Simulation summary

With PW6B95-D3(BJ)//ωB97X-D3(BJ), we obtain for gas-phase ligand exchange between NbHF4 and SiH4 to form NbH2F3 and SiH3F (remark: not checked against measurements) a 298 K activation enthalpy for the singlet channel measured from the separated-reactant asymptote of 68.1 kJ/mol.
With PW6B95-D3(BJ)//ωB97X-D3(BJ) (ωB97X-V for some structures), we obtain for the protolytic elimination of HCl from WH2(O)Cl2 + H2 to form WH3(O)Cl in the gas phase (remark: the same calculation in ωB97M-V missed its lab check on activation energies) a 298 K activation enthalpy for the singlet channel measured from the separated-reactant asymptote of 111.0 kJ/mol.
With CCSD(T)//ωB97X-D3(BJ), we obtain for the reaction Sn(CH3)4(g) + Si2H6(g) → Sn(SiH3)(CH3)3(g) + SiH3CH3(g) (remark: not checked against measurements; its basis overbinds saddles with such heavy atoms, so the barrier is probably too low) a 298 K activation enthalpy for the singlet channel measured from the separated-reactant asymptote of 280.1 kJ/mol.
With CCSD(T)//ωB97X-D3(BJ), we obtain for the protolytic elimination of HBr from BBr2OH + H2O to form BBr(OH)2 in the gas phase (remark: the same calculation in ωB97M-V missed its lab check on activation energies; its basis overbinds saddles with such heavy atoms, so the barrier is probably too low) a 298 K activation enthalpy for the singlet channel measured from the separated-reactant asymptote of 35.8 kJ/mol.
With PW6B95-D3(BJ)//ωB97X-D3(BJ), we obtain for the gas-phase silylation MoH2(EtCp)2 + SiH4 → MoH2(EtCp)(SiH3) + EtCpH (EtCpH: 1-ethylcyclopentadiene) (remark: not checked against measurements; the saddle lies below the separated products; part of the path wasn't followed, so the barrier may be higher) a transition-state enthalpy relative to the separated reactants at 298 K for the triplet pathway of 233.4 kJ/mol.
With PBE0-D3(BJ)//ωB97X-D3(BJ), we obtain for the gas-phase abstraction Ni(dmap)2 + CH3 → Ni(CH3N(CH3)CHCH(CH3)O)(dmap) + CH4 (dmap: 1-dimethylamino-2-propoxide) (remark: the same calculation in ωB97M-V missed its lab check on activation energies) a Δ‡H at 298 K (doublet PES, referenced to separated reactants) of 28.5 kJ/mol.
Calculations on the protolytic elimination of CH3OH from Si(OCH3)4 + PH3 to form CH3OSi(OCH3)(PH2)OCH3 in the gas phase with PBE0-D3(BJ)//ωB97X-D3(BJ) (remark: the same calculation in ωB97M-V missed its lab check on activation energies) yield a 298 K activation enthalpy for the singlet channel measured from the separated-reactant asymptote of 191.3 kJ/mol.
Calculations on the protolytic elimination of HF from Ir(OH)2F4 + H2O to form Ir(OH)3F3 in the gas phase with ωB97M-V//ωB97X-D3(BJ) (remark: this method missed its lab check on activation energies; strong spin-orbit coupling is left out) yield an enthalpy of activation at 298 K relative to the separated reactants on the quartet path of 130.4 kJ/mol.
With r2SCAN-D4//ωB97X-D3(BJ), we obtain for the protolytic elimination of HCl from VCl4 + CH3OH to form V(CH3O)Cl3 in the gas phase (remark: the same calculation in ωB97M-V missed its lab check on activation energies) a Δ‡H at 298 K (doublet PES, referenced to separated reactants) of 2.8 kJ/mol.
Calculations on the gas-phase protolysis SiH(N(CH3)2)3 + N2H4 → Si(N(CH3)2)3(NHNH2) + H2 with r2SCAN-D4//ωB97X-D3(BJ) (remark: the same calculation in ωB97M-V missed its lab check on activation energies) yield a 298 K activation enthalpy for the singlet channel measured from the separated-reactant asymptote of 127.6 kJ/mol.
With r2SCAN-D4//ωB97X-D3(BJ), we obtain for the gas-phase ligand exchange SnCl2 + GeH4 → SnHCl + GeH3Cl (remark: not checked against measurements; the saddle lies below the separated products) a 298 K activation enthalpy for the singlet channel measured from the separated-reactant asymptote of 84.5 kJ/mol.
Calculations on the gas-phase protolysis WCl5 + PH3 → W(PH2)Cl4 + HCl with ωB97M-V//ωB97X-D3(BJ) (remark: this method missed its lab check on activation energies; strong spin-orbit coupling is left out) yield a Δ‡H at 298 K (doublet PES, referenced to separated reactants) of 69.4 kJ/mol.
With PBE0-D3(BJ)//ωB97X-D3(BJ), we obtain for the gas-phase protolysis SiCl(CH3)3 + CH3C(O)OH → SiCl(CH3)2(OC(CH3)(O)) + CH4 (remark: the same calculation in ωB97M-V missed its lab check on activation energies) a 298 K activation enthalpy for the singlet channel measured from the separated-reactant asymptote of 135.3 kJ/mol.
Calculations on the gas-phase ligand exchange Pt(acac)2 + SiH2I2 → Pt(acac)I + SiH2IOC(CH3)(CHC(CH3)(O)) (acac: acetylacetonate) with PBE0-D3(BJ)//ωB97X-D3(BJ) (remark: not checked against measurements; a lower saddle may exist) yield a 298 K activation enthalpy for the singlet channel measured from the separated-reactant asymptote of 109.9 kJ/mol.
With CCSD(T)//ωB97X-D3(BJ), we obtain for the gas-phase protolysis NiCl2 + HN(CH3)2 → Ni(N(CH3)2)Cl + HCl (remark: the same calculation in ωB97M-V missed its lab check on activation energies; the saddle lies below the separated products; its basis overbinds saddles with such heavy atoms, so the barrier is probably too low) a transition-state enthalpy relative to the separated reactants at 298 K for the triplet pathway of 39.5 kJ/mol.
Calculations on the gas-phase abstraction Mo((CH3)3CN)2(N(CH3)2)2 + OH → Mo(CH3C(CH2)(CH3)N)((CH3)3CN)(N(CH3)2)2 + H2O with ωB97M-V//ωB97X-D3(BJ) (remark: this method missed its lab check on activation energies) yield a Δ‡H at 298 K (doublet PES, referenced to separated reactants) of -16.3 kJ/mol.
With PW6B95-D3(BJ)//ωB97X-D3(BJ), we obtain for the gas-phase protolysis Pt(CH3)3Cp + HBr → Pt(CH3)3Br + CpH (remark: the same calculation in ωB97M-V missed its lab check on activation energies) a 298 K activation enthalpy for the singlet channel measured from the separated-reactant asymptote of 64.4 kJ/mol.
Calculations on the gas-phase protolysis Mo(OH)3F3 + H2O → Mo(OH)4F2 + HF with PW6B95-D3(BJ)//ωB97X-D3(BJ) (remark: the same calculation in ωB97M-V missed its lab check on activation energies) yield a 298 K activation enthalpy for the singlet channel measured from the separated-reactant asymptote of 40.4 kJ/mol.
Calculations on gas-phase ligand exchange between IrH3F3 and AlH3 to form IrH4F2 and AlH2F with ωB97M-V//ωB97X-D3(BJ) (remark: not checked against measurements; the saddle lies below the separated products; a species has a lower, rearranged form; strong spin-orbit coupling is left out; a species is a high-lying quartet, not what would really form) yield an enthalpy of activation at 298 K relative to the separated reactants on the quartet path of -264.0 kJ/mol.
Calculations on the gas-phase abstraction SiF4 + GeH3 → SiF3 + GeH3F with r2SCAN-D4//ωB97X-D3(BJ) (remark: the same calculation in ωB97M-V missed its lab check on activation energies; the saddle lies below the separated products) yield a Δ‡H at 298 K (doublet PES, referenced to separated reactants) of 146.3 kJ/mol.
With PBE0-D3(BJ)//ωB97X-D3(BJ), we obtain for the gas-phase insertion SiH(CH3)3 + SiF2 → CH3Si(CH3)2SiHF2 (remark: the same calculation in ωB97M-V missed its lab check on activation energies) a 298 K activation enthalpy for the singlet channel measured from the separated-reactant asymptote of 69.6 kJ/mol.
With ωB97M-V//ωB97X-D3(BJ), we obtain for the gas-phase protolysis Mo((CH3)3CN)2(N(CH3)2)2 + N2H4 → Mo((CH3)3CN)2(N(CH3)2)(NH2NH) + HN(CH3)2 (remark: this method missed its lab check on activation energies) a 298 K activation enthalpy for the singlet channel measured from the separated-reactant asymptote of 37.4 kJ/mol.
Calculations on the gas-phase oxygen transfer Rh(Me-amd)(CO)2 + N2O → RhO(Me-amd)(CO)2 + N2 (Me-amd: N,N'-dimethylacetamidinate) with PBE0-D3(BJ)//ωB97X-D3(BJ) (remark: the same calculation in ωB97M-V missed its lab check on activation energies; part of the path wasn't followed, so the barrier may be higher; a far lower saddle may exist) yield a 298 K activation enthalpy for the singlet channel measured from the separated-reactant asymptote of 191.6 kJ/mol.
With ωB97M-V//ωB97X-D3(BJ), we obtain for the gas-phase ligand exchange Cu(acac)2 + Si2H6 → CuH(acac) + CH3C(O)CHC(CH3)OSiH2SiH3 (acac: acetylacetonate) (remark: not checked against measurements; the saddle lies below the separated products; a lower saddle may exist) a Δ‡H at 298 K (doublet PES, referenced to separated reactants) of 79.1 kJ/mol.